First-principles data

aluminum nitride (AlN), complex formed by Be on the Al site and interstitial H, charge -1, spin 1/2, about Cs symmetry, nucleus: Al with 4 N at 1.90 to 1.92 Å and 1 H at 2.05 Å, 2.05 Å from the atom with the most spin | HSE (remark: this charge is never the stable one; the sign means little, as η is near 1) | ²⁷Al C_Q: -1.83 MHz | quadrupolar asymmetry parameter η_Q: 0.99
α-alumina, Rh on the Al site, charge +1, spin 1/2, about C1 symmetry, nucleus: Al with 6 O at 1.83 to 2.01 Å, 2.84 Å from the atom with the most spin | PBEsol on HSE06 geometries | ²⁷Al C_Q: -2.41 MHz | Voronoi atomic spin population ρ: 0.002 electrons